1. ferroelectric orthorhombic (Pca2_1) Hf0.5Zr0.5O2(111) sandwiched between short-circuited Ir(111) electrodes, 6 cation planes thick, ordered alloy, fcc Ir strained to fit the film, abrupt single-domain model, polarization counted from cubic fluorite, polarized from bottom to top, with one O vacancy just above cation plane 4 from the bottom (by its place in the cubic fluorite), on a site that is fourfold in the bulk, one per 45 Å², neutral cell: RPBE on r²SCAN+rVV10 geometries (remark: not checked against measurements) formation energy of a vacancy with respect to O2 at 0 K, without correction 5.40 eV